Simulation summary

formula  system  method  remark  result
wurtzite AlN in which Mg replaces 6.25% of the cations and 2.08% of the N sites are left vacant for charge compensation  unstressed, one Al45Mg3N47 SQS, +P to −P along the lowest unconstrained path located, 48 f.u. switched  DFT (r2SCAN)  not checked against measurements  polarization switching barrier 77.1 meV per formula unit
polar o-phase ZrO2 (Pca21, No. 29) with anion-site fractions of 3.12% N and 3.12% Cl  stress-free Zr32O60N2Cl2 supercell, uniform polarization switching through the Pbcm phase, oxygen passing through the cation planes  DFT (PBEsol)  not checked against measurements  polarization switching barrier 113.8 meV per formula unit; energy of the switched state relative to the initial state, with the dopant sites unchanged 5.8 meV per formula unit; Ps along c (ΔP/2) 62.4 μC cm⁻²